Calculations on cobalt disilicide (P6/mmm) (pressure: 4 GPa) with SevenNet-l3i5 (machine-learned potential) yield an enthalpy relative to the P-3m1 phase of 327.1 meV/atom.